formula  symmetry  case  method  energy relative to the unstrained cell [meV/atom]  mean in-plane stress, positive in tension [GPa]
Bi3AlO6  R3  (0001) in-plane biaxial strain of -1.5%  DFT (PBE)  3.991  -2.712